We ran r2SCAN+rVV10 on the band of the bend of SiH bonded to Ge and two Si (2 modes per cell) at the reacting site after the step SiH4(g) → SiH3* + H* (at two bonded surface atoms (bare Ge and bare Ge)) on H-terminated Si(110) (apart from the reaction site) (computational cell 1.3 nm² in area) (remark: not checked against measurements; this method's intensities are noisy on Si and Ge, and weak ones by twofold or more; the product may have lower forms) and found that its infrared band strength per cell for out-of-plane polarisation is 1.5 km/mol.
When the band of the symmetric C-H stretch of CH3 bonded to O (2 modes per cell) at the reacting site after the step O-H* + SiPh(OMe)3 → O-SiPh(OMe)2* + MeOH on α-cristobalite SiO2(101) surface with 4.9 single silanol groups per nm² (computational cell 1.6 nm² in area) is calculated with r2SCAN+rVV10 (remark: not checked against measurements; the product may have lower forms), the infrared band strength per cell for out-of-plane polarisation is 27 km/mol.
When the band of the scissor of NH2 bonded to Hf and Si (3 modes per cell) at the reacting site before the step N-HfCl3* + NH3 → N-HfCl2(NH2)* + HCl (earlier: HfCl4 binds at N-H and loses Cl as HCl) on β-Si3N4(0001) surface terminated with 6.0 NH2 and 6.0 NH per nm² (computational cell 1.5 nm² in area) is calculated with rev-vdW-DF2 (remark: not checked against measurements), the infrared band strength per cell for out-of-plane polarisation is 28 km/mol.
We ran r2SCAN+rVV10 on the band of the skeletal bend at Hf bonded to three N and O (mixed with the motion of the slab's own bonds; Hf-O stretch of O bonded to Ge and Hf; one mode per cell) at the reacting site after the step O-H* + Hf(NEtMe)4 → O-Hf(NEtMe)3* + HNEtMe on Ge(100)-(2×1), with one OH and one H on each dimer, and every OH on the same side of the row (1.3 nm² cell) (remark: not checked against measurements; this method's intensities are noisy on Si and Ge, and weak ones by twofold or more; the product may have lower forms) and found that its infrared band strength per cell for out-of-plane polarisation is 3.8 km/mol.